- Al2PN, sheet: SevenNet-0 (machine-learned potential) (remark: doubtful: the cell and its end members may not have kept one structure) alloy formation energy referenced to the corresponding AlN and AlP sheets 192.5 meV/atom